[HISS] gold tin phosphide (AuSn5P4) [I4/mmm]: calculated E_gap = 0.00 eV
[MACE-MPA-0 (machine-learned potential)] intermetallic TaMnNiRh5 [Pmmm]: Hill-averaged shear modulus GH = 115.2 GPa, Young's modulus (Voigt–Reuss–Hill average) = 296.6 GPa, highest Gamma-point phonon wavenumber of the calculated cell = 228.8 1/cm, excess enthalpy over a mechanical mixture of P4/mmm TaMnRh6 and P4/mmm TaMnNi6 = 7.714 meV per atom, Poisson's ratio νH in the Hill approximation = 0.288, aggregate compressional wave velocity VP = 5.717 km s⁻¹
[PBEsol] intermetallic IrIn6 [P4/mmm], indium-site germanium (site 1 of 3), sublattice concentration 1/24 (remark: doubtful): energy of substitution = 0.14 eV
[LDA] (010)-oriented CN surface [Pnnm], d_slab = 15.8 Å (remark: doubtful): work function = 4.57 eV